Calculated properties

## AgMg₂GaS₄ [I4̄2m, #121]
PBEsol results
Hill shear modulus: 19.55 GPa
aggregate Young's modulus Y (VRH): 53.21 GPa
C11: 81.13 GPa
C12: 58.16 GPa
C13: 55.52 GPa
C33: 74.92 GPa

## Mg2ZnN2 [I4/mmm], -1% uniaxial strain along [100]
r2SCAN results
ΔE vs. the undeformed cell: 1.109 meV atom⁻¹
uniaxial stress (+ tensile, − compressive): -2.674 GPa

## RbAlC₂O₆ [R3̄, #148]
LDA results
formation energy: -2.20 eV/atom

## W₃Rh₂Pt [P3m1, #156]
vdW-DF-C09 results
DOS within ~0.2 eV of EF: 0.922 states/eV per atom

## Mg₂HgZn₂Te₅ [R3m, #160], +6.75% shear strain between [0001] and [11-20]
HSE06 results
calculated direct gap Eg,dir: 1.399 eV
ΔE vs. the undeformed cell: 6.483 meV atom⁻¹
tangential stress: 0.955 GPa

## YHfCu4Al2 [P-6m2]
r2SCAN results
calculated energy gap: 0.00 eV

## BaCaZr₂O₆ [Imm2, #44]
r2SCAN results
remark: without LO-TO splitting
ω_max(Γ): 783 1/cm

## RbGaPH [P3m1, #156]
PBEsol results
Debye temperature from elastic wave velocities: 314.3 K